DFT-PBEsol run on In₃GaPAs₃ [Cm, no. 8], (010)-oriented surface, 4.2 Å thick film finished: specific surface energy = 0.48 J/m^2
DFT (r2SCAN) run on SrPd₂InSi [P4/nmm, no. 129], (100)-oriented surface, 6.5 Å thick film finished: specific surface energy = 0.91 J/m^2
PET-OMat-S (machine-learned potential) run on Ni₃Fe [R-3m, no. 166], (11-20)-oriented surface, 4.9 Å thick film finished: specific surface energy = 2.40 J/m^2
DFT-PBEsol run on La4PdAg3 [P4/mmm], (110) surface, 7.9 Å film finished: specific surface energy = 0.88 J/m^2
PET-OMat-S (machine-learned potential) run on Ag₅Sn [Cmmm, no. 65], (100)-oriented surface, 6.3 Å thick film finished: specific surface energy = 0.72 J/m^2
hybrid DFT (HSE06) run on Nb8Ir [I4/mmm], (110) surface, 6.8 Å film (remark: doubtful: it includes the strain energy of another functional's geometry) finished: specific surface energy = 2.71 J/m^2
DFT (r2SCAN) run on Ti2Mo2Rh [I4/mmm], (110) surface, 8.8 Å film finished: specific surface energy = 2.54 J/m^2
PET-OMat-S (machine-learned potential) run on BaSI [C2/m], (010) surface, 6.4 Å film finished: specific surface energy = 0.17 J/m^2
SevenNet-0+D3(BJ) (machine-learned potential) run on K2AuCoO4 [Amm2], (010) surface, 8.8 Å film finished: specific surface energy = 0.35 J/m^2
DFT (LDA) run on PtGaAl4 [I41/amd], (110) surface, 4.2 Å film (remark: doubtful: it includes the strain energy of another functional's geometry) finished: specific surface energy = 1.42 J/m^2
DFT (r2SCAN) run on RhAg8 [I4/mmm], (001) surface, 6.1 Å film finished: specific surface energy = 1.15 J/m^2
r²SCAN+SOC run on La₆ZnIn [I4/mmm, no. 139], (100)-oriented surface, 13.2 Å thick film (remark: doubtful: it includes the strain energy of another functional's geometry) finished: specific surface energy = 0.69 J/m^2
r²SCAN+D3(BJ) run on YNbN₂O [Pmc2₁, no. 26], (010)-oriented surface, 18.5 Å thick film finished: specific surface energy = 1.22 J/m^2
SevenNet-l3i5 (machine-learned potential) run on Ca₂Ni [Cmcm, no. 63], (100)-oriented surface, 8.3 Å thick film finished: specific surface energy = 0.49 J/m^2
hybrid DFT (HSE06) run on MnRhAs [P6₃mc, no. 186], (11-20)-oriented surface, 6.0 Å thick film (remark: doubtful: it includes the strain energy of another functional's geometry) finished: specific surface energy = 1.15 J/m^2
hybrid DFT (HSE06) run on PtIn₂ [I4/mcm, no. 140], (101)-oriented surface, 10.6 Å thick film (remark: doubtful: it includes the strain energy of another functional's geometry) finished: specific surface energy = 0.82 J/m^2
mBEEF run on MoNi5 [P-62m], (10-10) surface, 15.1 Å film (remark: doubtful: it includes the strain energy of another functional's geometry) finished: specific surface energy = 2.43 J/m^2
DFT-PBEsol run on YbPdBi [F-43m, no. 216], (110)-oriented surface, 7.0 Å thick film finished: specific surface energy = 0.98 J/m^2
WC run on Ta₂WMo [P4/mmm, no. 123], (110)-oriented surface, 9.1 Å thick film (remark: doubtful: it includes the strain energy of another functional's geometry) finished: specific surface energy = 3.18 J/m^2
optB86b-vdW run on Y3NiAl3Ge2 [P-62m], (10-10) surface, 6.0 Å film (remark: doubtful: it includes the strain energy of another functional's geometry) finished: specific surface energy = 1.38 J/m^2
hybrid DFT (HSE06) run on Ca₂PtAu [Amm2, no. 38], (010)-oriented surface, 5.8 Å thick film (remark: doubtful: it includes the strain energy of another functional's geometry) finished: specific surface energy = 0.92 J/m^2
DFT-PBEsol run on MnFe₂Ni₃ [P4/mmm, no. 123], (101)-oriented surface, 4.8 Å thick film finished: specific surface energy = 2.82 J/m^2
DFT (r2SCAN) run on Ti₄CoZn₃ [P4/mmm, no. 123], (110)-oriented surface, 10.7 Å thick film (remark: doubtful) finished: specific surface energy = 1.66 J/m^2
r²SCAN+rVV10+SOC run on Ca2MgPt2 [Immm], (100) surface, 4.3 Å film (remark: doubtful: it includes the strain energy of another functional's geometry) finished: specific surface energy = 1.10 J/m^2